[r2SCAN] TaMn2Pt9 (P4/mmm): magnetic moment = 0.82 Bohr magnetons per atom